iridium (Ir) [Fm3̄m], substitutional Bi on the Ir site at the 1/2⟨110⟩ 60° dislocation, Burgers vector 1/2⟨110⟩, line along ⟨110⟩, glide plane (111), one defect per 8.1 Å of line | DFT (PBEsol) | distance from the dislocation core center to the most stable site: 3.5 angstrom